crystal & space group & system & theory & remark & ⁶⁹Ga isotropic hyperfine coupling [MHz] & b(⁶⁹Ga) (axial hf term, A∥ = a + 2b) [MHz] \\
\hline
zinc-blende gallium arsenide & F$\bar{4}$3m & missing As atom paired with Si replacing As, charge +1, spin 1/2, about Cs symmetry, nucleus: Ga with 3 As at 2.40 Å, 4.34 Å from the atom with the most spin, mean of 2 alike & HSE & this charge is never the stable one; the isotropic part lacks core polarization & 18.4 & 12.1 \\
hexagonal gallium nitride & - & Ta replacing Ga, charge +1, spin 1/2, about Cs symmetry, nucleus: Ga with 4 N at 1.92 to 1.96 Å, 3.27 Å from the atom with the most spin, mean of 2 alike & DD-PBE0 on HSE06 geometries & the isotropic part lacks core polarization & 143 & 5.32 \\